A gain peak (mostly the O-H stretch of weakly hydrogen-bonded OH bonded to Si; the higher in wavenumber of 2 such) in the infrared difference spectrum (after less before, reacting groups only, field normal to the surface, 20 cm-1 line width) of the step O-H* + Si(nPr)Cl3 → O-Si(nPr)Cl2* + HCl on α-cristobalite SiO2(101) with 4.9 single silanols per nm² (1.6 nm² cell) was studied in r2SCAN+rVV10 (remark: such values missed their lab check in r2SCAN+rVV10; the product may have lower forms), where its harmonic frequency equals 3753 1/cm.

A nitrogen–niobium defect pair (N_i–Nb_Hf) in monoclinic HfO2 [No. 14] (charge +4, C1 symmetry, local vibrational mode: the 2nd highest of 2) was studied in r2SCAN (remark: its lab check passed, but had no case like this; may lie within the host's longitudinal optical band), where its harmonic vibrational frequency equals 860 1/cm, its localised-mode wavenumber in the harmonic approximation for ¹⁵N rather than ¹⁴N on the defect's N site equals 848 1/cm and its harmonic vibrational frequency with ¹⁸O substituted for ¹⁶O at an O site 1.40 Å from the defect N atom equals 853 1/cm.